DFT results

- Pmn21-HfO₂ (polar orthorhombic) as a freestanding (011) slab 3 cation layers thick, indexed with a = 3.4 Å, b = 5.1 Å, c = 3.8 Å, no adsorbates, positive and negative faces defined by the polarization of the unrelaxed slab: r2SCAN+rVV10 (remark: this method missed its lab check; the film left that phase as it relaxed, and what it became depends on the search) change from the bulk in the spacing between cation layers 1 and 2 (counted from the polarization's positive face) 3.7 %, change from the bulk in the spacing between cation layers 2 and 3 (counted from the polarization's positive face) 3.7 %
- M-phase (P21/c) Hf₀.₅Zr₀.₅O₂ (010) film with 6 layers of metal ions and vacuum on both sides, hafnium and zirconium occupying alternate planes, 2 H₂O added to each face of the 27 Å² cell: r2SCAN+rVV10 (remark: not checked against measurements) change from the bulk in the spacing between cation layers 1 and 2 (counted from the surface, mean of both faces) 0.2 %, change from the bulk in the spacing between cation layers 2 and 3 (counted from the surface, mean of both faces) 0.1 %, change from the bulk in the spacing between cation layers 3 and 4 (counted from the surface, mean of both faces) 0.0 %